{"compound": "CaRu2Ga3", "space_group": "P6/mmm", "method": "DFT-r2SCAN", "Ru–Ga nearest-neighbor distance [Å]": 2.56, "Ca–Ru nearest-neighbor distance [Å]": 3.16}
{"compound": "monoclinic calcium lead platinum oxide Ca2PbPtO6", "space_group": "P21/c", "method": "DFT-r2SCAN", "Pt–O nearest-neighbor distance [Å]": 2.02, "Pb–O nearest-neighbor distance [Å]": 2.18, "Ca–O nearest-neighbor distance [Å]": 2.32}
{"compound": "tetragonal Sn3AsSe2", "space_group": "I4/mmm", "method": "r2SCAN+rVV10", "Sn–As nearest-neighbor distance [Å]": 2.89, "Sn–Se nearest-neighbor distance [Å]": 2.93}
{"compound": "tetragonal lanthanum tin telluride La4SnTe3", "space_group": "I4/mmm", "method": "r2SCAN+rVV10", "La–Sn nearest-neighbor distance [Å]": 3.19, "La–Te nearest-neighbor distance [Å]": 3.25}
{"compound": "orthorhombic Nb-Fe-Ir compound Nb2FeIr5", "space_group": "Amm2", "method": "DFT-r2SCAN", "Fe–Ir nearest-neighbor distance [Å]": 2.69, "shortest Ir–Ir bond length [Å]": 2.69, "Nb–Ir nearest-neighbor distance [Å]": 2.73}
{"compound": "trigonal tantalum gallium carbide Ta10Ga6C", "space_group": "P-31m", "method": "DFT-r2SCAN", "Ta–C nearest-neighbor distance [Å]": 2.24, "shortest Ta–Ta bond length [Å]": 2.63, "Ta–Ga nearest-neighbor distance [Å]": 2.68}
{"compound": "rhombohedral silver zirconium bromide Ag3ZrBr8", "space_group": "R-3m", "method": "r2SCAN+rVV10", "Zr–Br nearest-neighbor distance [Å]": 2.64, "Ag–Br nearest-neighbor distance [Å]": 2.66}
{"compound": "trigonal lanthanum platinum silicide La2Pt6Si", "space_group": "P-3m1", "method": "DFT-r2SCAN", "Pt–Si nearest-neighbor distance [Å]": 2.46, "La–Pt nearest-neighbor distance [Å]": 2.97}
{"compound": "monoclinic Na2UO3(IO3)4", "space_group": "C2", "method": "DFT-r2SCAN", "I–O nearest-neighbor distance [Å]": 1.80, "U–O nearest-neighbor distance [Å]": 1.82, "shortest O–O bond length [Å]": 1.86, "Na–O nearest-neighbor distance [Å]": 2.26}
{"compound": "monoclinic CsCuH2F8", "space_group": "C2/m", "method": "DFT-r2SCAN", "H–F nearest-neighbor distance [Å]": 0.96, "Cu–F nearest-neighbor distance [Å]": 1.76, "Cs–F nearest-neighbor distance [Å]": 3.09}
{"compound": "orthorhombic V-Ir-Al compound VIr2Al8", "space_group": "Immm", "method": "DFT-r2SCAN", "Ir–Al nearest-neighbor distance [Å]": 2.57, "V–Al nearest-neighbor distance [Å]": 2.61}
{"compound": "triclinic MnIn(BO3)2", "space_group": "P-1", "method": "r2SCAN+U", "B–O nearest-neighbor distance [Å]": 1.36, "Mn–O nearest-neighbor distance [Å]": 1.95, "In–O nearest-neighbor distance [Å]": 2.12}